Calculated properties

| crystal | symmetry | case | theory | remark | valence band maximum below the vacuum level [eV] |
|---|---|---|---|---|---|
| W<sub>2</sub>S<sub>3</sub>Se | Pc, monoclinic | two-dimensional (2D) nanosheet, 1-layer slab | GGA-PBEsol | doubtful | 5.39 |
| Ag<sub>2</sub>HgGeSe<sub>3</sub>Te | Cm, monoclinic | (010) surface, film thickness 8.4 Å | MS0 | - | 5.86 |
| AcLaS<sub>4</sub> | Cm, monoclinic | (010) surface, film thickness 12.9 Å | v2-sregTM | - | 4.64 |
| SrCuBi | P6<sub>3</sub>/mmc, hexagonal | (11-20) surface, film thickness 4.6 Å | GGA-PBEsol | - | 3.80 |
| LiC<sub>2</sub>HO<sub>2</sub> | P-1, triclinic | (010) surface, film thickness 14.1 Å | HSE | - | 7.36 |
| PbSn<sub>2</sub>S<sub>2</sub>Se | Cmc2<sub>1</sub>, orthorhombic | (100) surface, film thickness 11.3 Å | HISS | - | 4.85 |
| Cd<sub>5</sub>S<sub>3</sub>Te<sub>2</sub> | R3m, rhombohedral | (11-20) surface, film thickness 6.4 Å | r²SCAN | - | 5.78 |
| Pb<sub>2</sub>SnS<sub>3</sub> | Pmmn, orthorhombic | (110) surface, film thickness 11.7 Å | HSE | - | 4.68 |
| BaCF | C2/m, monoclinic | (010) surface, film thickness 6.5 Å | r²SCAN+rVV10 | - | 4.04 |
| CrGe<sub>2</sub>F<sub>6</sub> | P-1, triclinic | two-dimensional (2D) nanosheet, 2 layers thick | BEEF-vdW | - | 4.15 |
| K2RuCl4Br2 | I4/mmm | (100) surface, 10.4 Å film | r²SCAN | - | 6.13 |
| BaZrN<sub>2</sub> | P4/nmm, tetragonal | (100) surface, film thickness 10.3 Å | LDA | - | 3.06 |
| YScO<sub>4</sub> | Cm, monoclinic | (010) surface, film thickness 3.5 Å | HSE | - | 5.83 |
| Ti<sub>2</sub>Pd<sub>2</sub>GaBi | I-42d, tetragonal | (110) surface, film thickness 8.6 Å | HSE03 | - | 4.16 |
| AuAlS<sub>2</sub> | P4<sub>2</sub>/m, tetragonal | (101) surface, film thickness 12.5 Å | mTASK | - | 6.52 |
| Zn4STe3 | I-42m | (100) surface, 14.7 Å film | HSE | - | 5.04 |